Computed values

With transition-state theory on r²SCAN+rVV10 (no better than guessing on published processes), we obtain for the initial uptake of HfI4 after the inhibitor trimethoxy(propyl)silane (100 Pa; a full layer wherever it stays) on clean W(110) compared with amorphous SiO<sub>2</sub> with an OH density of 4.1 nm⁻² (precursor gas at 10 Pa) (remark: this method missed its lab check on sticking probabilities; first steps on ideal surfaces, not a film's selectivity; one patch of a glass that a learned potential made; the limits are for a further step that takes 1 s or no time; the reference surface relaxed to a lower form; the slab has a lower form; this approach missed its lab check on selectivity) a lower bound on the base-10 logarithm of the uptake rate on W(110) relative to SiO<sub>2</sub> at 150 °C of -4.2 and an upper bound of log_10(r_W(110)/r_SiO<sub>2</sub>), r = uptake rate, at 150 °C of -0.3.